Computed values

Compound & Space group & Case & Method & ¹⁷O hyperfine coupling (A$_{xx}$ + A$_{yy}$ + A$_{zz}$)/3 [MHz] & Axial component of the ¹⁷O hyperfine tensor, (A∥ − A$_{iso}$)/2 [MHz] & Voronoi spin population of the atom [electrons] \\
\hline
monoclinic HfO2 & P21/c & Lu on Hf's site next to Ta on Hf's site, charge +1, spin 1/2, about C1 symmetry, nucleus: O with 3 Hf at 2.06 to 2.16 Å, 2.65 Å from the atom with the most spin & DD-PBE0 on HSE06 geometries & -11.6 & -12.9 & 0.076 \\